a mean-field microkinetic model on r2SCAN+rVV10//rev-vdW-DF2 (worse than guessing on published processes) run on ABC-type thermal ALD of Rh on Rh(211) with Rh(EtCp)(chd) (A), O₂ (B) and H₂ (C), doses: 10 Pa for 2 s then 100 Pa for 10 s then 100 Pa for 10 s, with 5 s purges, chd: 1,3-cyclohexadiene (remark: this model missed its lab check; every site acts as a step edge in the model; the precursor already loosens a ligand as it lands; the model has no sink for the precursor's carbon, so any that stays limits growth; no sign that the precursor is stable; saturation is unsure, as dense layers rebuild the surface; the slab's lower magnetic state isn't used) finished: ALD window upper limit (scan range 50–400 °C) = 400 °C
a mean-field microkinetic model on r2SCAN+rVV10//rev-vdW-DF2 (worse than guessing on published processes) run on TiN film grown by thermal ALD from sequential Ti(C₆H₆)₂ and N₂H₄ exposures, in that order, on N/Ti-terminated TiN(100), doses: 10 Pa for 2 s then 100 Pa for 10 s, with 5 s purges (remark: this model missed its lab check; the model lacks some of a nitride's states, so a lack of growth may be false; growth from the precursor alone may be false; the model has no sink for the precursor's carbon, so any that stays limits growth; no sign that the precursor is stable) finished: ALD window upper limit (scan range 50–400 °C) = 400 °C
a mean-field microkinetic model on RPBE//rev-vdW-DF2 (worse than guessing on published processes) run on thermal TiI₄–SiH₂Cl₂ ALD cycle for TiSi₂ on the Si/Ti-terminated (131) face of C54-TiSi₂ (a < b < c), doses: 10 Pa for 2 s then 100 Pa for 10 s, with 5 s purges (remark: this model missed its lab check; some by-products' volatility is assumed; saturation is unsure, as dense layers rebuild the surface; near this end, etching may be this functional's error) finished: ALD window upper limit (scan range 50–400 °C) = 350 °C
a mean-field microkinetic model on rev-vdW-DF2 (worse than guessing on published processes) run on Ir thermal ALD process Ir(CH₂CHCH₂)(CO)₃/O₂/H₂ on Ir(111), doses: 10 Pa for 2 s then 100 Pa for 10 s then 100 Pa for 10 s, with 5 s purges (remark: this model missed its lab check; the model has no sink for the precursor's carbon, so any that stays limits growth; no sign that the precursor is stable; the precursor may go on decomposing, so the real window may end far lower; the film may be impure; the window has gaps; near this end, growth that counts as self-limited may still rise with the dose) finished: ALD window upper limit (scan range 50–400 °C) = 250 °C
a mean-field microkinetic model on r2SCAN+rVV10//rev-vdW-DF2 (worse than guessing on published processes) run on thermal ALD of Pt on Pt(111) from Pt(CH3)3Cp, then O2, then CH3OH, doses: 10 Pa for 2 s then 100 Pa for 10 s then 100 Pa for 10 s, with 5 s purges (remark: this model missed its lab check; depends on steps whose barriers are unknown; the precursor already loosens a ligand as it lands; the model has no sink for the precursor's carbon, so any that stays limits growth; no sign that the precursor is stable) finished: ALD window upper limit (scan range 50–400 °C) = 400 °C